Crystal  Symmetry  Theory  Average volume per atom [Å^3/atom]
LuMoO4Cl  P-1  HSE06 hybrid DFT  16.9